Simulation summary

When FeAsP (space group P2/m) is calculated with DFT-PBEsol, the average volume per atom is 13.5 A^3/atom.
When Pb₂SSe₂Sn (space group Cm) is calculated with DFT-PBEsol, the average volume per atom is 26.8 A^3/atom.